GLLB-SC predicts that a nanosheet of 1T-hafnium diselenide (2 monolayers) has a hole effective mass (harmonic mean over directions) of 0.214 mₑ.
PET-OMat-S (machine-learned potential) gives V2Mo8Ge3Si3 in C2 a heat of formation of -0.32 eV/atom.
r2SCAN predicts that PbSi2C3 in P63mc has a lattice parameter along the a axis of 3.281 angstrom and a lattice parameter c of 16.42 angstrom.
PBE gives the (100) surface plane of TiNiGe in Pnma (6.2 Å slab) (remark: doubtful: it includes the strain energy of another functional's geometry) a surface energy of 2.25 J/m2.
LDA gives Ni2GeSi in Pmc21 a mean density of states in a window of roughly ±0.2 eV centred on EF of 0.302 states/eV per atom.
PBE predicts that the (101) surface plane of bismuth oxyselenide (Bi2O2Se) in I4/mmm (11.1 Å slab) (remark: doubtful: it includes the strain energy of another functional's geometry) has a surface energy of 0.55 J/m2.
PET-MAD-S 1.6 (machine-learned potential) gives the (100) surface plane of WMoC in I-4m2 (6.5 Å slab) a surface energy of 2.36 J/m2.
PBE predicts that In3P2Sb in I-4m2 has a lattice parameter along the a axis of 4.376 angstrom, a lattice parameter c of 18.48 angstrom, a mass density of 4.957 g cm⁻³, a mean nearest-neighbour (NN) spacing of 2.646 angstrom and a minimum atomic pair distance r_min of 2.613 angstrom.
GFN1-xTB (tight binding) gives a nanosheet of Zr3Se2S4 (remark: doubtful) a hole effective mass (harmonic mean over directions) of 1.653 mₑ.
PBEsol predicts that a neutral Nb vacancy (next to 2 C and 4 N) in Ti3Nb2CN4 in Cm (30-atom supercell, referenced to the pure elements) has a formation enthalpy of 2.77 eV.
LDA predicts that a neutral B vacancy (2-fold site) in GaB2N2As in Cm (36-atom cell) has an average outward displacement of the defect's nearest neighbors of 0.367 angstrom and a maximum atomic displacement in the host lattice of 0.459 angstrom.
SevenNet-0 (machine-learned potential) predicts that a Hf substitutional on Mo in WMoCuAl5 in P4/mmm (1 out of 4) has a substitution energy E_sub of 0.13 eV.